DFT results

ordered W$_{0.25}$Mo$_{0.75}$S$_2$ in P$\bar{6}$m2, neutral missing Mo atom (site 2 of 2), 48-atom cell, μ$_i$ = μ$_i$(pure element); HSE06+D3(BJ) (remark: doubtful: it includes the strain energy of another functional's geometry); formation energy: 8.10 eV
BaBe$_2$N$_2$ in I4/mcm, neutral native N interstitial, 30-atom cell, μ$_i$ = μ$_i$(pure element); SevenNet-0+D3(BJ) (machine-learned potential); formation energy: 1.22 eV
W$_2$VSnS$_8$ in Imm2, neutral antisite vanadium on the W sublattice, 24-atom cell, μ$_i$ = μ$_i$(pure element); MACE-MPA-0 (machine-learned potential) (remark: doubtful: it includes the strain energy of another functional's geometry); formation energy: -0.17 eV
Mo$_9$NiSi$_6$ in C2, neutral antisite Ni on the Mo sublattice (6-fold site), 32-atom cell, μ$_i$ = μ$_i$(pure element); DFT-PBEsol; formation energy: -0.84 eV